Relaxed structures from a DFT study of interstitial H near the interface of Al2O3 on 4H-SiC(0001)

They can include metastable forms and reference structures, such as a clean host or a free molecule. Learned potentials proposed many of the starting structures, and made any amorphous part.

A periodic cell (Al50C75H5O81Si75, charge -1), relaxed in r2SCAN:
286
Lattice="11.0974 0 0 -0.4268 11.0892 0 0.2194 0.2714 24.2736" pbc="T T T"
C 8.144 0.78 0.121
C 10.307 3.051 0.248
C 7.299 3.719 0.228
C 0.401 8.184 0.199
C 5.564 9.615 0.22
C 0.049 0.085 0.308
C 5.138 1.519 0.309
C 4.291 4.489 0.323
C 1.255 5.22 0.349
C 6.465 6.662 0.265
C 3.409 7.507 0.306
C 8.647 8.911 0.295
C 2.546 10.449 0.293
C 2.166 2.295 0.394
C 9.428 5.962 0.437
Si 6.446 0.263 0.808
Si 8.589 2.505 0.802
Si 6.871 8.397 0.829
Si 0.437 1.831 0.947
Si 5.6 3.256 0.869
Si 7.705 5.433 0.915
Si 4.737 6.229 0.855
Si 1.675 6.993 0.859
Si 3.891 9.203 0.922
Si 0.844 9.867 0.897
Si 8.979 10.677 0.857
Si 3.453 1.065 0.973
Si 2.596 4.025 0.957
Si 10.68 4.723 1.05
Si 9.885 7.682 0.994
C 6.446 0.297 2.738
C 8.579 2.511 2.747
C 6.887 8.437 2.749
C 3.453 1.046 2.834
C 0.462 1.793 2.828
C 5.584 3.263 2.776
C 2.593 4.018 2.834
C 7.713 5.462 2.81
C 4.723 6.236 2.767
C 1.73 6.959 2.781
C 3.869 9.201 2.801
C 0.888 9.913 2.792
C 9.007 10.669 2.765
C 10.698 4.733 2.892
C 9.86 7.697 2.855
Si 1.739 0.549 3.433
Si 9.846 1.299 3.424
Si 6.873 2.025 3.386
Si 3.886 2.784 3.436
Si 8.98 4.227 3.447
Si 6.002 4.991 3.416
Si 3.023 5.748 3.425
Si 8.142 7.197 3.428
Si 5.168 7.955 3.399
Si 2.166 8.682 3.424
Si 10.277 9.433 3.431
Si 7.298 10.164 3.391
Si 4.322 10.91 3.428
Si 0.895 3.509 3.474
Si 0.042 6.47 3.469
C 1.748 0.552 5.325
C 9.853 1.301 5.324
C 6.869 2.031 5.3
C 3.886 2.779 5.33
C 8.995 4.245 5.339
C 6.009 4.996 5.316
C 3.031 5.74 5.326
C 8.145 7.209 5.324
C 5.166 7.953 5.306
C 2.178 8.685 5.323
C 10.284 9.438 5.322
C 7.299 10.165 5.299
C 4.316 10.908 5.32
C 0.901 3.512 5.354
C 0.046 6.472 5.351
Si 6.449 0.307 5.936
Si 3.459 1.05 5.943
Si 5.598 3.271 5.941
Si 4.739 6.231 5.949
Si 9.856 7.709 5.948
Si 6.869 8.445 5.945
Si 3.888 9.182 5.946
Si 0.898 9.916 5.947
Si 9.001 10.665 5.941
Si 0.47 1.784 5.953
Si 8.566 2.525 5.953
Si 2.61 4.013 5.958
Si 10.71 4.744 5.963
Si 7.717 5.485 5.95
Si 1.755 6.963 5.963
C 6.446 0.307 7.825
C 3.462 1.052 7.828
C 0.478 1.785 7.838
C 8.567 2.53 7.844
C 5.605 3.279 7.831
C 2.615 4.012 7.847
C 10.716 4.747 7.846
C 7.73 5.495 7.836
C 4.745 6.232 7.844
C 9.862 7.714 7.827
C 6.87 8.448 7.838
C 3.89 9.185 7.842
C 0.906 9.911 7.832
C 9.006 10.667 7.827
C 1.761 6.958 7.85
Si 5.175 1.552 8.45
Si 8.143 0.798 8.465
Si 2.191 2.286 8.467
Si 10.284 3.014 8.457
Si 7.302 3.787 8.491
Si 4.325 4.504 8.476
Si 1.329 5.234 8.486
Si 9.437 5.995 8.47
Si 6.457 6.72 8.487
Si 3.466 7.462 8.485
Si 0.475 8.185 8.47
Si 8.579 8.943 8.467
Si 5.595 9.678 8.491
Si 2.609 10.419 8.47
Si 10.725 11.141 8.455
C 5.177 1.564 10.317
C 10.279 3.005 10.336
C 9.456 6.013 10.341
C 8.583 8.954 10.345
C 10.738 11.128 10.338
C 8.134 0.797 10.361
C 2.201 2.292 10.376
C 7.31 3.808 10.412
C 4.326 4.501 10.376
C 1.33 5.22 10.392
C 6.467 6.721 10.377
C 3.464 7.464 10.387
C 0.49 8.173 10.361
C 5.592 9.681 10.406
C 2.612 10.428 10.37
Si 0.479 1.776 10.918
Si 8.564 2.524 10.915
Si 9.015 10.671 10.946
Si 6.419 0.329 11.002
Si 3.489 1.066 10.963
Si 5.604 3.272 10.999
Si 2.623 4.013 10.986
Si 10.692 4.744 10.975
Si 4.763 6.233 10.983
Si 1.759 6.935 10.996
Si 9.869 7.734 10.981
Si 6.883 8.444 11.024
Si 3.884 9.19 11.005
Si 0.916 9.889 10.971
Si 7.786 5.553 11.068
H 0.497 1.736 12.394
H 4.729 6.206 12.477
O 6.234 0.452 12.643
O 3.615 1.125 12.625
O 8.471 2.472 12.571
O 10.571 4.688 12.559
O 9.791 7.907 12.632
O 6.94 8.328 12.621
O 0.911 9.678 12.618
O 9.141 10.761 12.577
O 5.566 3.161 12.661
O 2.74 4.023 12.662
O 8.012 5.725 12.698
O 1.857 6.895 12.657
O 3.769 9.306 12.657
Al 8.161 7.485 13.565
Al 4.305 10.932 13.566
Al 6.906 2.299 13.697
Al 3.801 2.774 13.704
Al 9.338 4.132 13.691
Al 2.08 8.538 13.696
Al 10.282 9.454 13.733
Al 9.647 1.068 13.782
Al 2.596 5.466 13.94
O 10.348 2.672 14.182
O 10.62 11.178 14.414
O 8.03 1.019 14.579
O 7.726 3.741 14.586
O 8.786 8.936 14.622
O 2.783 10.255 14.639
O 5.028 1.782 14.663
O 2.171 1.887 14.693
O 2.955 7.142 14.722
O 3.868 4.341 14.795
O 0.555 8.748 14.829
O 1.241 4.68 14.929
Al 1.226 11.227 14.902
Al 0.772 2.925 15.01
O 9.706 5.29 15.108
O 5.301 10.365 15.092
O 7.61 6.881 15.21
Al 7.799 5.174 15.662
Al 6.759 11.19 15.77
Al 0.121 5.619 15.936
Al 3.961 9.649 16.063
Al 8.216 8.383 16.216
Al 4.867 1.507 16.401
Al 4.411 4.423 16.478
Al 2.951 7.235 16.479
O 0.125 2.427 16.604
O 6.202 4.474 16.605
O 0.793 10.864 16.649
O 1.093 6.908 16.698
Al 0.49 8.669 16.673
O 6.574 1.507 16.806
O 4.622 8.034 16.802
O 2.416 8.959 16.876
O 7.431 9.999 16.882
O 3.686 11.145 17.04
O 9.79 8.485 17.097
O 4.138 2.834 17.313
O 8.594 4.796 17.328
O 3.274 5.625 17.254
Al 7.225 3.155 17.463
O 0.197 4.839 17.584
Al 0.437 1.071 17.713
Al 10.168 3.483 17.674
O 7.329 7.423 17.688
Al 2.135 10.616 17.831
O 8.785 2.401 17.908
Al 5.666 7.755 18.212
Al 1.753 5.412 18.3
O 2.088 1.275 18.438
Al 8.45 6.25 18.406
O 0.597 8.996 18.603
Al 7.194 10.198 18.645
O 9.893 11.152 18.573
Al 3.527 2.207 18.921
Al 9.93 8.887 18.92
O 5.599 9.452 18.923
O 10.845 2.537 19.127
O 6.585 3.347 19.122
O 2.395 3.912 19.174
Al 9.352 1.359 19.315
O 9.734 7.041 19.328
O 7.622 0.696 19.434
O 2.683 10.124 19.394
O 4.936 1.101 19.509
O 5.363 6.498 19.494
O 8.257 9.219 19.593
O 1.597 6.578 19.651
Al 1.813 8.464 19.807
Al 4.348 10.382 19.788
O 7.925 5.45 19.856
Al 6.44 1.875 20.044
Al 6.208 4.898 20.032
Al 1.222 2.75 20.124
O 3.471 8.256 20.515
Al 3.711 4.106 20.699
O 3.07 2.398 20.826
O 1.107 1.101 20.916
Al 9.317 6.183 20.911
Al 4.421 6.947 21.005
O 10.188 9.536 21.032
O 9.502 1.101 21.199
O 0.683 4.124 21.163
Al 1.371 5.853 21.387
Al 8.465 9.106 21.411
O 3.232 5.643 21.47
O 1.385 8.936 21.532
O 4.509 10.304 21.542
Al 10.498 11.215 21.524
O 7.143 2.281 21.715
O 10.899 6.797 21.702
O 8.273 7.357 21.759
O 6.482 5.145 21.906
O 5.731 7.858 21.87
O 7.227 10.308 21.949
O 9.248 4.588 22.01
Al 3.015 9.316 22.069
Al 2.282 1.242 22.241
Al 8.167 0.902 22.383
Al 7.628 3.918 22.517
Al -0.057 8.454 22.49
Al 5.728 9.549 22.544
Al 6.86 6.749 22.604
Al 10.865 4.115 22.717
O 2.643 10.873 23.046
O 0.484 0.461 23.132
O 3.559 8.042 23.145
O 2.432 2.642 23.223
O 1.137 5.284 23.207
O 9.324 9.193 23.153
H 5.281 1.808 23.486
H 4.452 4.742 23.502
H 9.704 6.26 23.622

A periodic cell (Al50C75H5O81Si75, charge -1), relaxed in r2SCAN:
286
Lattice="11.0974 0 0 -0.4268 11.0892 0 0.2194 0.2714 24.2736" pbc="T T T"
C 8.15 0.806 0.12
C 10.294 3.086 0.23
C 7.282 3.76 0.24
C 6.459 6.669 0.227
C 0.417 8.207 0.21
C 5.561 9.639 0.183
C 0.039 0.099 0.304
C 5.141 1.52 0.338
C 4.225 4.479 0.264
C 3.409 7.518 0.307
C 8.659 8.926 0.263
C 2.564 10.472 0.295
C 2.203 2.341 0.39
C 1.258 5.234 0.384
C 9.431 5.985 0.434
Si 6.458 0.277 0.808
Si 8.572 2.536 0.788
Si 5.565 3.293 0.849
Si 4.711 6.194 0.795
Si 6.867 8.409 0.792
Si 0.439 1.854 0.881
Si 7.7 5.454 0.905
Si 1.68 7.013 0.871
Si 3.9 9.213 0.913
Si 0.85 9.897 0.888
Si 8.976 10.695 0.853
Si 3.464 1.073 1
Si 2.609 4.069 1.018
Si 9.891 7.704 0.987
Si 10.676 4.742 1.056
C 6.449 0.302 2.736
C 8.576 2.526 2.734
C 4.721 6.24 2.737
C 6.887 8.447 2.721
C 3.452 1.058 2.845
C 0.471 1.811 2.785
C 5.577 3.272 2.77
C 7.708 5.479 2.799
C 1.729 6.969 2.785
C 9.86 7.711 2.847
C 3.873 9.209 2.791
C 0.893 9.927 2.784
C 9.004 10.675 2.759
C 2.585 4.027 2.872
C 10.693 4.745 2.892
Si 1.734 0.562 3.423
Si 9.848 1.311 3.395
Si 6.869 2.036 3.372
Si 3.888 2.795 3.444
Si 8.971 4.24 3.436
Si 5.995 5 3.399
Si 3.028 5.761 3.425
Si 8.138 7.209 3.411
Si 5.168 7.954 3.373
Si 2.168 8.694 3.416
Si 10.278 9.445 3.419
Si 7.298 10.169 3.381
Si 4.325 10.915 3.422
Si 0.886 3.516 3.472
Si 0.039 6.481 3.465
C 1.741 0.559 5.316
C 9.853 1.306 5.302
C 6.865 2.034 5.287
C 3.883 2.781 5.331
C 0.891 3.513 5.35
C 8.988 4.25 5.327
C 6.004 5 5.302
C 3.028 5.747 5.323
C 0.04 6.476 5.345
C 8.141 7.215 5.308
C 5.163 7.956 5.287
C 2.173 8.691 5.314
C 10.282 9.442 5.311
C 7.295 10.167 5.287
C 4.311 10.911 5.312
Si 6.445 0.309 5.921
Si 3.453 1.052 5.934
Si 0.463 1.787 5.945
Si 8.563 2.526 5.933
Si 5.596 3.274 5.929
Si 2.603 4.016 5.947
Si 7.711 5.49 5.932
Si 4.736 6.235 5.934
Si 9.85 7.714 5.934
Si 6.864 8.447 5.927
Si 3.885 9.183 5.931
Si 0.893 9.921 5.937
Si 8.997 10.669 5.924
Si 10.702 4.746 5.953
Si 1.749 6.968 5.952
C 6.437 0.304 7.81
C 3.454 1.05 7.819
C 0.47 1.782 7.83
C 8.562 2.526 7.825
C 5.6 3.276 7.819
C 2.606 4.009 7.835
C 10.707 4.743 7.836
C 7.724 5.494 7.817
C 4.738 6.231 7.827
C 1.75 6.957 7.838
C 9.854 7.714 7.813
C 6.862 8.444 7.818
C 3.88 9.182 7.829
C 0.899 9.911 7.823
C 8.997 10.667 7.812
Si 8.132 0.796 8.448
Si 5.167 1.547 8.435
Si 10.274 3.008 8.445
Si 8.568 8.94 8.448
Si 10.714 11.139 8.444
Si 2.183 2.282 8.457
Si 7.301 3.784 8.466
Si 4.318 4.503 8.454
Si 1.321 5.231 8.469
Si 9.429 5.993 8.453
Si 6.449 6.717 8.467
Si 3.456 7.456 8.465
Si 0.464 8.184 8.458
Si 5.588 9.67 8.468
Si 2.601 10.418 8.46
C 8.114 0.789 10.345
C 5.168 1.557 10.306
C 10.264 2.991 10.325
C 9.448 6.006 10.324
C 8.566 8.944 10.327
C 10.721 11.121 10.329
C 2.191 2.285 10.367
C 7.311 3.802 10.383
C 4.32 4.494 10.352
C 1.322 5.21 10.374
C 6.457 6.71 10.354
C 3.448 7.449 10.364
C 0.474 8.167 10.35
C 5.58 9.662 10.375
C 2.601 10.426 10.365
Si 0.467 1.767 10.913
Si 8.547 2.511 10.907
Si 5.61 3.27 10.943
Si 10.683 4.731 10.949
Si 8.991 10.661 10.921
Si 6.4 0.303 10.986
Si 3.48 1.066 10.965
Si 2.616 4.007 10.963
Si 7.777 5.546 11.043
Si 4.755 6.226 10.962
Si 1.743 6.926 10.976
Si 9.851 7.726 10.967
Si 6.868 8.429 11.01
Si 3.873 9.171 10.967
Si 0.899 9.884 10.96
H 0.496 1.721 12.387
O 10.578 4.662 12.531
H 4.722 6.199 12.453
O 6.185 0.366 12.619
O 3.624 1.147 12.64
O 8.431 2.457 12.568
O 5.592 3.188 12.616
O 2.765 4.014 12.645
O 1.822 6.877 12.639
O 9.748 7.895 12.62
O 6.912 8.294 12.609
O 3.765 9.259 12.617
O 0.879 9.678 12.603
O 9.072 10.739 12.554
O 7.995 5.706 12.673
Al 4.257 10.832 13.49
Al 3.984 2.877 13.588
Al 8.118 7.429 13.563
Al 9.349 4.102 13.66
Al 2.001 8.483 13.688
Al 10.184 9.432 13.7
Al 9.577 1.042 13.767
Al 6.9 2.351 13.756
Al 2.553 5.417 13.946
O 10.328 2.622 14.142
O 10.507 11.125 14.408
O 7.967 1.022 14.602
O 5.12 1.909 14.642
O 7.732 3.766 14.596
O 8.71 8.91 14.618
O 2.714 10.144 14.59
O 3.933 4.38 14.747
O 2.882 7.077 14.728
O 0.47 8.74 14.781
O 2.058 1.715 14.853
Al 1.118 11.085 14.886
O 1.26 4.561 14.964
O 9.764 5.24 15.025
Al 0.711 2.815 15.059
O 5.18 10.411 15.108
O 7.62 6.82 15.232
Al 7.948 5.137 15.729
Al 6.686 11.167 15.769
Al 0.122 5.496 15.987
Al 3.841 9.595 16.045
Al 8.154 8.38 16.218
Al 4.74 1.39 16.278
Al 4.45 4.397 16.435
Al 2.847 7.153 16.489
O 10.984 2.385 16.632
O 0.98 6.883 16.632
Al 0.386 8.61 16.612
O 0.609 10.691 16.618
O 6.245 4.379 16.772
O 4.544 7.987 16.801
O 2.323 8.873 16.828
O 6.413 1.383 16.872
O 7.387 10.005 16.879
O 3.482 11.099 16.981
O 4.052 2.784 17.157
O 9.713 8.424 17.154
O 8.933 5.085 17.289
O 3.257 5.53 17.273
Al 0.272 0.961 17.6
O 0.358 4.698 17.638
Al 6.854 2.93 17.716
O 7.313 7.444 17.699
Al 10.052 3.568 17.753
Al 1.951 10.431 17.85
O 8.544 2.637 18.085
Al 5.643 7.765 18.183
Al 8.709 6.514 18.332
O 1.897 1.083 18.386
Al 1.885 5.158 18.427
O 9.697 11.198 18.545
Al 3.308 2.122 18.628
O 0.607 9.056 18.61
Al 7.145 10.284 18.664
O 5.567 9.455 18.866
Al 9.929 9.084 18.998
O 10.663 2.575 19.203
O 2.367 3.552 19.217
O 4.691 1.134 19.337
O 2.738 9.944 19.327
Al 9.154 1.435 19.39
O 6.157 3.468 19.368
O 9.864 7.251 19.435
O 7.418 0.774 19.487
O 5.365 6.467 19.468
O 8.209 9.288 19.606
O 8.182 5.515 19.703
O 1.704 6.41 19.699
Al 4.34 10.447 19.652
Al 1.806 8.382 19.838
Al 6.515 5.153 19.888
Al 1.004 2.837 20.14
Al 5.852 2.04 20.456
O 3.394 8.075 20.636
Al 9.424 6.271 20.927
O 1.475 1.345 21.036
O 10.221 9.701 20.952
Al 4.479 6.846 21.073
O 9.622 1.153 21.194
O 0.636 4.174 21.201
O 4.264 2.382 21.421
Al 8.525 9.209 21.405
O 4.504 10.327 21.42
Al 11.144 0.261 21.505
Al 1.548 5.768 21.462
O 1.377 9.07 21.512
O 3.475 5.415 21.62
O 7.211 2.287 21.708
O 6.499 5.352 21.675
O 11.028 6.819 21.75
O 8.325 7.439 21.71
O 5.743 7.934 21.845
O 9.155 4.694 22.032
Al 3.038 9.3 22.04
O 7.272 10.376 21.962
Al 2.926 1.398 22.132
Al 8.255 0.963 22.366
Al 7.408 3.958 22.527
Al -0.001 8.501 22.521
Al 5.751 9.632 22.484
Al 4.113 3.995 22.643
Al 6.916 6.861 22.564
H 5.681 3.59 22.71
Al 10.756 4.235 22.732
O 2.75 10.923 23.046
O 3.524 8.03 23.149
O 9.373 9.191 23.124
O 0.414 0.403 23.154
O 2.693 2.789 23.206
O 1.204 5.239 23.235
H 5.327 1.765 23.517
H 9.696 6.296 23.619

A periodic cell (Al50C75H5O81Si75, net moment 1 μB), relaxed in r2SCAN:
286
Lattice="11.0974 0 0 -0.4268 11.0892 0 0.2194 0.2714 24.2736" pbc="T T T"
C 8.149 0.765 0.109
C 5.558 9.594 0.127
C 10.296 3.04 0.239
C 7.291 3.714 0.214
C 4.258 4.414 0.198
C 6.45 6.63 0.196
C 0.425 8.165 0.185
C 2.562 10.449 0.17
C 0.034 0.067 0.292
C 5.153 1.489 0.294
C 8.662 8.886 0.252
C 2.186 2.318 0.375
C 1.26 5.188 0.397
C 9.436 5.943 0.424
C 3.422 7.403 0.522
Si 6.458 0.224 0.778
Si 8.576 2.482 0.793
Si 5.588 3.234 0.838
Si 4.743 6.132 0.808
Si 6.863 8.379 0.754
Si 3.902 9.175 0.824
Si 0.857 9.867 0.835
Si 8.973 10.655 0.845
Si 3.466 1.038 0.933
Si 0.435 1.811 0.896
Si 7.703 5.421 0.89
Si 1.664 6.963 0.874
Si 2.616 4.022 1.023
Si 9.891 7.665 0.974
Si 10.671 4.7 1.063
C 6.449 0.264 2.708
C 8.579 2.49 2.728
C 5.586 3.235 2.749
C 4.738 6.181 2.743
C 6.888 8.412 2.692
C 3.867 9.178 2.737
C 0.904 9.898 2.743
C 9.006 10.643 2.748
C 3.452 1.024 2.792
C 0.474 1.778 2.786
C 7.714 5.443 2.783
C 1.724 6.933 2.79
C 9.866 7.678 2.832
C 2.602 3.997 2.861
C 10.696 4.71 2.892
Si 5.171 7.924 3.345
Si 1.742 0.528 3.404
Si 9.851 1.275 3.395
Si 6.874 1.993 3.361
Si 3.897 2.754 3.427
Si 8.975 4.205 3.434
Si 6.012 4.957 3.403
Si 3.035 5.73 3.427
Si 8.14 7.179 3.396
Si 2.171 8.666 3.395
Si 10.286 9.415 3.401
Si 7.299 10.133 3.365
Si 4.325 10.881 3.389
Si 0.892 3.484 3.469
Si 0.034 6.448 3.467
C 1.75 0.53 5.298
C 9.859 1.277 5.296
C 6.87 2.002 5.275
C 3.891 2.749 5.314
C 0.9 3.486 5.342
C 8.993 4.22 5.322
C 6.013 4.967 5.299
C 3.034 5.718 5.317
C 0.044 6.448 5.342
C 8.146 7.188 5.295
C 5.165 7.929 5.264
C 2.179 8.665 5.295
C 10.291 9.416 5.295
C 7.299 10.137 5.272
C 4.314 10.881 5.286
Si 6.449 0.278 5.912
Si 3.46 1.021 5.923
Si 0.471 1.758 5.937
Si 8.569 2.496 5.93
Si 5.603 3.241 5.924
Si 2.612 3.986 5.941
Si 7.72 5.464 5.93
Si 4.744 6.209 5.927
Si 1.755 6.944 5.947
Si 9.855 7.69 5.928
Si 6.868 8.42 5.918
Si 3.889 9.157 5.918
Si 0.901 9.895 5.928
Si 9.003 10.64 5.917
Si 10.707 4.718 5.951
C 6.442 0.277 7.804
C 3.463 1.027 7.81
C 0.478 1.759 7.822
C 8.569 2.501 7.822
C 5.609 3.251 7.813
C 2.615 3.986 7.826
C 10.714 4.72 7.833
C 7.733 5.473 7.813
C 4.747 6.211 7.82
C 1.758 6.937 7.832
C 9.861 7.694 7.809
C 6.868 8.421 7.812
C 3.886 9.16 7.819
C 0.907 9.89 7.816
C 9.003 10.643 7.806
Si 8.137 0.772 8.448
Si 5.175 1.522 8.433
Si 10.282 2.986 8.445
Si 4.327 4.482 8.445
Si 8.574 8.919 8.448
Si 10.721 11.117 8.439
Si 2.191 2.259 8.45
Si 7.312 3.763 8.46
Si 1.329 5.21 8.462
Si 9.438 5.974 8.451
Si 6.459 6.696 8.466
Si 3.464 7.438 8.463
Si 0.472 8.165 8.456
Si 5.592 9.646 8.469
Si 2.609 10.398 8.457
C 5.178 1.538 10.309
C 10.272 2.975 10.329
C 4.33 4.478 10.341
C 9.459 5.992 10.322
C 8.574 8.929 10.33
C 10.728 11.106 10.323
C 8.117 0.769 10.35
C 2.199 2.269 10.361
C 7.325 3.788 10.376
C 1.332 5.196 10.367
C 6.468 6.693 10.357
C 3.457 7.436 10.366
C 0.486 8.155 10.353
C 5.582 9.639 10.384
C 2.611 10.414 10.368
Si 0.477 1.75 10.912
Si 8.553 2.494 10.909
Si 5.626 3.257 10.927
Si 10.694 4.719 10.949
Si 9 10.648 10.923
Si 6.401 0.279 11
Si 3.488 1.058 10.972
Si 2.626 3.992 10.952
Si 7.792 5.531 11.046
Si 4.765 6.208 10.957
Si 1.753 6.909 10.974
Si 9.862 7.713 10.971
Si 6.877 8.411 11.016
Si 3.873 9.157 10.984
Si 0.907 9.875 10.961
H 0.512 1.697 12.387
H 4.73 6.179 12.45
O 10.597 4.676 12.534
O 6.169 0.316 12.632
O 8.431 2.446 12.57
O 5.622 3.196 12.6
O 2.776 4.011 12.632
O 1.846 6.867 12.64
O 9.769 7.894 12.626
O 6.928 8.28 12.617
O 3.725 9.261 12.649
O 0.894 9.686 12.611
O 9.1 10.74 12.56
O 3.627 1.159 12.651
O 8.023 5.692 12.68
Al 4.236 10.857 13.518
Al 4.031 2.925 13.563
Al 8.14 7.43 13.578
Al 9.359 4.137 13.664
Al 2.053 8.498 13.68
Al 10.197 9.45 13.695
Al 9.581 1.059 13.769
Al 6.917 2.386 13.773
Al 2.559 5.444 13.922
O 10.335 2.641 14.129
O 10.489 11.131 14.455
O 7.971 1.046 14.612
O 5.14 1.964 14.642
O 7.749 3.79 14.605
O 8.749 8.901 14.629
O 3.954 4.431 14.705
O 2.87 7.107 14.743
O 2.755 10.18 14.68
O 0.527 8.809 14.798
O 2.033 1.675 14.923
Al 1.103 11.046 14.928
O 1.277 4.57 14.951
Al 0.712 2.815 15.059
O 9.77 5.258 15.053
O 5.133 10.562 15.235
O 7.632 6.841 15.255
Al 7.938 5.157 15.749
Al 6.722 11.231 15.825
Al 0.152 5.525 15.96
Al 8.183 8.41 16.239
Al 3.843 9.629 16.157
Al 4.759 1.338 16.252
Al 4.456 4.405 16.391
Al 2.875 7.18 16.507
O 10.941 2.385 16.622
Al 0.416 8.657 16.615
O 0.993 6.918 16.652
O 0.634 10.658 16.685
O 6.235 4.397 16.756
O 4.569 7.998 16.763
O 6.406 1.417 16.909
O 7.457 10.055 16.887
O 2.356 8.898 16.974
O 4.02 2.78 17.055
O 9.754 8.498 17.183
O 3.55 11.092 17.242
O 8.886 5.106 17.333
O 3.257 5.534 17.256
Al 0.242 0.951 17.548
O 0.346 4.693 17.58
Al 6.844 2.973 17.72
Al 10.02 3.587 17.725
O 7.308 7.506 17.729
O 8.529 2.634 18.046
Al 1.91 10.443 18.064
Al 5.601 7.799 18.205
O 1.827 1.163 18.375
Al 1.871 5.124 18.362
Al 8.663 6.531 18.374
Al 3.265 2.18 18.521
O 9.718 11.215 18.581
O 0.654 9.089 18.692
Al 7.182 10.291 18.678
O 5.558 9.553 18.763
Al 9.933 9.12 19.013
O 10.599 2.651 19.222
O 2.367 3.578 19.191
O 4.66 1.413 19.384
Al 9.136 1.467 19.379
O 6.211 3.526 19.38
O 9.877 7.264 19.441
Al 4.399 10.712 19.446
O 7.43 0.781 19.494
O 5.378 6.463 19.472
O 8.229 9.293 19.646
O 1.556 6.26 19.701
O 2.668 10.428 19.715
O 8.152 5.563 19.777
Al 1.642 8.059 19.776
O 3.403 8.1 19.864
Al 6.487 5.178 19.959
Al 0.989 2.837 20.076
Al 5.826 2.189 20.518
Al 9.435 6.267 20.934
Al 4.349 7.129 20.936
O 1.457 1.4 21.038
O 10.265 9.707 20.999
O 9.568 1.178 21.203
O 0.684 4.116 21.229
O 4.656 10.527 21.215
O 1.446 8.763 21.428
Al 8.516 9.175 21.45
Al 2.944 9.742 21.429
Al 11.097 0.314 21.508
Al 1.46 5.752 21.481
O 4.349 2.693 21.587
O 5.862 7.889 21.636
O 3.381 5.666 21.651
O 7.142 2.327 21.803
O 6.458 5.131 21.79
O 10.997 6.773 21.761
O 8.343 7.377 21.776
O 9.242 4.635 22.011
O 7.247 10.32 21.987
Al 2.917 1.556 22.103
Al 8.191 0.907 22.36
O 3.78 8.492 22.4
Al 5.625 9.566 22.381
Al 7.645 3.94 22.524
Al 6.871 6.787 22.526
Al 0.015 8.481 22.493
Al 3.903 4.192 22.62
Al 10.818 4.138 22.748
O 2.725 11.03 22.878
O 0.397 0.406 23.146
O 9.392 9.17 23.126
O 2.563 2.891 23.187
O 1.2 5.217 23.25
H 3.419 8.097 23.235
H 5.352 1.764 23.473
H 9.715 6.252 23.61
